Calculated properties

We ran DFT-r2SCAN on the H_i–S_Cu defect pair in copper (Cu) (space group Fm3̄m) (108-site supercell, 3.19 Å apart, sharing 3 host neighbours, H beside 6 Cu) (remark: not checked against measurements) and found that its binding energy (positive for attraction) is 0.022 eV.